Computed values

formula & system & theory & lower end of the Cu–Cu bond-length range [angstrom] & upper end of the Cu–Cu bond-length range [angstrom] & Cu–O bond length to the adsorbate [angstrom] \\
\hline
clean Cu(111) surface & surface Cu atom (bonded to 9 Cu, and to O of the adsorbate; 0.1 Å above the adsorbate-free surface's top heavy atom) beside intact adsorbed HCOOH, coverage 1.14 per nm² & r²SCAN+rVV10 & 2.53 & 2.58 & 2.10 \\